* Ti-Nb-Cu-Zn compound Ti2NbCu2Zn2 [C2/m, #12]: r2SCAN meta-GGA field gradient Vzz (Zn) -3.93 ×10²¹ V/m², field gradient's asymmetry (Zn) 0.36, quadrupole coupling size (Zn) 11.6 MHz, highest NQR line (Zn) 3.39 MHz
* Sr-åkermanite (Sr2MgSi2O7): r2SCAN shifted to the HSE06 gap refractive index at long wavelengths 1.63, electronic permittivity 2.65, refractive index at 589 nm 1.64, birefringence at long wavelengths 0.012, birefringence at 589 nm 0.013, Abbe number 67